DFT results

[PBEsol] Cu2PtWO6 in R-3 (remark: doubtful): average nearest-neighbor distance ⟨d_NN⟩ = 1.933 Å, c lattice constant = 13.66 Å
[PBEsol] Na3LiCl3I in R3m, +2% biaxial strain in the (0001) plane, other dimensions held: average nearest-neighbor distance ⟨d_NN⟩ = 2.844 Å, shortest I–X distance (X in the first shell) = 3.129 Å, maximum distance from I to its first-shell neighbors = 3.129 Å